DFT results

According to DFT-HSE06, cubic Y1 Zn4 Zr1 (space group F-43m, #216) has a near-Fermi-level density of states (DOS, window half-width ≈ 0.2 eV) of 0.961 states/eV per atom. At the DFT-r2SCAN level, cubic Al1 Pt1 Ti6 (space group Pm-3, #200) shows a near-Fermi-level density of states (DOS, window half-width ≈ 0.2 eV) of 1.333 states/eV per atom. At the DFT (LDA) level, LaSc2Al3 (space group P4/mmm) shows a near-Fermi-level density of states (DOS, window half-width ≈ 0.2 eV) of 0.508 states/eV per atom. According to DFT-PBEsol, LaAuGa6 (space group P4/mmm) (+2% biaxial strain in the (100) plane) has a near-Fermi-level density of states (DOS, window half-width ≈ 0.2 eV) of 0.264 states/eV per atom, an E<sub>strained</sub> − E<sub>unstrained</sub> of 4.578 meV per atom and an average of the two in-plane principal stresses (tension taken as positive) of 1.618 GPa.